DFT results

When a (110) slab of tetragonal Fe2PtPd (space group P4/mmm, tetragonal) (3.8 Å film) is calculated with PBE, the work function is 4.81 eV.
When the (010) surface of NbW (space group Cmmm) (6.8 Å film) is calculated with r2SCAN+SOC, the work function is 4.74 eV.
When a sheet of CuScAsCl (space group R3m) (1 layer) is calculated with LDA (remark: doubtful), the work function is 3.89 eV.
Measurements on the (001) surface of Al (Fm-3m) find a work function of 4.41 eV (fcc, (001) face). When a (001) slab of fcc aluminum (4.0 Å film) is calculated with r2SCAN+D4, the work function is 4.52 eV.
We ran PBE on a (010) slab of orthorhombic copper diselenide (9.2 Å film) and found that its work function is 5.00 eV.
We ran AM05 on a (11-20) slab of rhombohedral CaMg (space group R-3m, rhombohedral) (3.7 Å film) and found that its work function is 1.77 eV.
We ran AM05 on the (110) surface of B2 RuAl (space group Pm-3m) (10.5 Å film) and found that its work function is 4.57 eV.
In the lab, TaC (Fm-3m) shows a work function of 3.8 eV. When a (110) slab of zinc-blende tantalum carbide (8.5 Å film) is calculated with r2SCAN+SOC, the work function is 4.15 eV.
We ran PBEsol on a (101) slab of C16 Zr2Rh (4.2 Å film) and found that its work function is 3.72 eV.
We ran PBEsol on a (100) slab of tetragonal RhAuPb4 (space group I422, tetragonal) (10.4 Å film) and found that its work function is 3.88 eV.
When a (001) slab of monoclinic MgHg2 (space group C2/m, monoclinic) (20.3 Å film) is calculated with r²SCAN (remark: doubtful: the cells may differ in a second way, such as a distortion that only some of them made, so their differences needn't come from the stated change), the work function is 3.99 eV.
When a (11-20) slab of trigonal CoNiCu (space group P3m1, trigonal) (4.9 Å film) is calculated with PBEsol, the work function is 4.52 eV.